Cs5AgBr4 (I4/mmm), (110) surface, 10.8 Å film by r2SCAN => surface energy per unit area 0.1 J/m^2
LaPtInGa₂ (No. 129) by optB86b-vdW => DOS near E_F (about ±0.2 eV) 0.452 states/eV per atom